{"compound": "RbNbS3", "space_group": "Cmc21", "method": "Meep, on r2SCAN with the gap of HSE06", "wire-grid extinction ratio at 365 nm [dB]": 12.4, "wire-grid transmittance at 365 nm [%]": 76}
{"compound": "CrTiTaO6", "space_group": "P42nm", "method": "Meep, on r2SCAN+U with the gap of HSE06", "wire-grid extinction ratio at 365 nm [dB]": 0.4, "wire-grid transmittance at 365 nm [%]": 96}
{"compound": "tetrarooseveltite (AsBiO4)", "method": "Meep, on r2SCAN+rVV10 with the gap of HSE06", "wire-grid extinction ratio at 365 nm [dB]": 0.1, "wire-grid transmittance at 365 nm [%]": 96}
{"compound": "rocksalt ScSe", "space_group": "Fm-3m, cubic", "method": "Meep, on r2SCAN", "wire-grid extinction ratio at 365 nm [dB]": 5.2, "wire-grid transmittance at 365 nm [%]": 82}